Compound; Symmetry; Case; Functional; Remark; Result
WPt3; Pm-3m; -; OFR2; -; ΔH_f -0.03 eV/atom
WNi₃Zn₂; P4/mmm, tetragonal; -; DFT (r2SCAN); -; "a-axis length 2.664 Å; c lattice constant 10.20 Å; crystallographic density D_x 11.25 g/cm3; mean NN distance 2.517 Å"
Ni₂RhAl; P4/mmm, tetragonal; on the lattice of Pt2RhAl; DFT (PBEsol); without LO-TO splitting; highest phonon wavenumber at q = 0 (without LO–TO splitting) 205 cm^-1
ilmenite-type ZnTiO₃; -; +2.4% biaxial strain in the (0001) plane, other dimensions held; DFT (PBEsol); -; "min. optical phonon freq. at Γ (imag. as negative) 115.7 cm^-1; average high-frequency dielectric constant 5.934; zero-frequency electronic refractive index (directional average) 2.436; birefringence (n_e − n_o) -0.271"
Ti2Pt2GeSi; R3m; -0.75% uniaxial strain along [0001]; PBEsol on HSE06 bands+SOC; -; "μ_n (directional avg., T = 300 K) 92.48 cm² V⁻¹ s⁻¹; electron mobility parallel to the applied stress at 300 K 91.00 cm² V⁻¹ s⁻¹; mean electron mobility transverse to the applied stress at 300 K 93.21 cm² V⁻¹ s⁻¹; hole mobility μ_h at 300 K (averaged over directions) 87.42 cm² V⁻¹ s⁻¹; hole mobility parallel to the applied stress at 300 K 130.3 cm² V⁻¹ s⁻¹; average μ_h normal to the stress axis at 300 K 65.96 cm² V⁻¹ s⁻¹"
Rb₂AuF₅; P4/mmm, tetragonal; on the lattice of Rb2CuF5; hybrid DFT (HSE06); -; computed energy gap 0.00 eV
Na₃AuTe₂; R3̄c, rhombohedral; -; hybrid DFT (HSE06); doubtful: it includes the strain energy of another functional's geometry; ΔH_f -0.86 eV/atom
Pb3CdSTe3; R3m; -; WC; doubtful: it includes the strain energy of another functional's geometry; ΔH_f -0.38 eV/atom
ScAlSb2S6; R3m; -; r2SCAN+D3(BJ); -; min. optical phonon freq. at Γ (imag. as negative) 20.95 cm^-1
HfTaCu; P4/nmm, tetragonal; -; revTPSS; -; near-Fermi-level density of states (DOS, window half-width ≈ 0.2 eV) 1.242 states/eV per atom
Ba₂HFBr₂; P4̄m2, tetragonal; -; DFT (PBEsol); -; static k value 9.1
CuNbGe; I4/mmm, tetragonal; -; DFT (PBEsol); -; bulk modulus B_0 182 GPa
K₃TaSeTe₃; R3m, rhombohedral; -; DFT (r2SCAN); -; min. optical phonon freq. at Γ (imag. as negative) 46.54 cm^-1
Hf₂NbRu₂Cu; P4mm, tetragonal; -; DFT (PBEsol); -; "near-Fermi-level density of states (DOS, window half-width ≈ 0.2 eV) 0.453 states/eV per atom; G_VRH 76.15 GPa; modulus of elasticity (Hill average) 202.7 GPa; C11 317.1 GPa; C12 132.0 GPa; C13 160.9 GPa"
Ga₃AsSb₂; P3m1, trigonal; at 2 GPa; optB86b-vdW; -; near-Fermi-level density of states (DOS, window half-width ≈ 0.2 eV) 0.035 states/eV per atom
GaAl₂In₂BAs₆; Cm, monoclinic; -; PET-OMat-S+D3(BJ) (machine-learned potential); -; "G_VRH 34.96 GPa; modulus of elasticity (Hill average) 89.76 GPa; frequency of the highest optical mode at Γ in the computed cell 574.4 cm^-1; ΔE_mix vs. Cm GaAl₄BAs₆ and Cm GaIn₄BAs₆ -2.977 meV per atom; VRH Poisson's ratio 0.284; empirically predicted hardness H_V 5.279 GPa"
MgCN₂; P6₃/mmc, hexagonal; +2.25% shear strain between [1-100] and [11-20]; HSE06+BSE; -; "binding energy of the lowest zero-momentum exciton 1.162 eV; index of refraction at 589 nm (excitons included) 1.897"
Cu₄SnTe₄; I4̄2m, tetragonal; -; DFT (PBEsol); -; bulk modulus B_0 56 GPa
Sr₃Al₂Se₆; I4/mmm, tetragonal; -; DFT (r2SCAN); -; computed energy gap 0.00 eV
K₂BiO₃F; I4mm, tetragonal; -; DFT (PBEsol); -; bulk modulus B_0 57 GPa
Na2HgSiSe4; I-42m; -; r2SCAN+SOC; -; computed direct gap E_g,dir 1.953 eV
MgRuGa; Pmmm, orthorhombic; -; SG4; -; V/N 17.9 Å^3/atom
In₃AlAs₄; Amm2, orthorhombic; on the lattice of In3AlP4; hybrid DFT (HSE06); -; computed direct gap E_g,dir 1.507 eV
GeSi₂; I4₁/amd, tetragonal; -2% uniaxial strain along [100]; Tersoff (force field); -; "ΔE vs. the undeformed cell 3.732 meV per atom; uniaxial normal stress (compression negative) -2.832 GPa"
MgZnCuInS4; I-4; -; MACE-MPA-0 (machine-learned potential); -; V/N 21.8 Å^3/atom
BaSr₂TiSn₂O₉; P3m1, trigonal; -; GW (G0W0@r2SCAN); -; computed energy gap 5.02 eV
AgCuGa₂Te₃S; Cm, monoclinic; -; HISS; -; computed direct gap E_g,dir 0.991 eV
RhRu; Pm3̄m, cubic; -; hybrid DFT (HSE06); doubtful; ΔH_f 0.28 eV/atom
Ni2Te; Cmcm; +1% biaxial strain in the (010) plane; r2SCAN+rVV10; -; computed energy gap 0.00 eV
Mg₂CdZn₃Te₆; P3m1, trigonal; -; optB86b-vdW; -; V/N 31.4 Å^3/atom
Ga6Se5S; P3m1; at 3 GPa; TASK; -; computed direct gap E_g,dir 2.223 eV
Hf2ZrS2Se4; C2/m; -; r2SCAN+D3(BJ); -; ΔH_f -1.67 eV/atom